Simulation summary

Co3SiW2 Laves phase
functional: r²SCAN
product of resistivity and electron mean free path along the least favourable axis: 15.8 ×10⁻¹⁶ Ω m²
charge-current spin polarization Pj: 17 %

ScZrSeS (space group R3m)
functional: r²SCAN
product of resistivity and electron mean free path along the least favourable axis: 15.4 ×10⁻¹⁶ Ω m²

Ir2NbV5 (space group P-4m2, no. 115)
functional: r²SCAN
Nb-4d N(EF) per eV per Nb atom: 0.33
V-3d N(EF) per eV per V atom: 0.57
Ir-5d N(EF) per eV per Ir atom: 0.21

IrLa2Si3 (space group P6/mmm, no. 191)
functional: r²SCAN
N(EF): 0.33 per eV per atom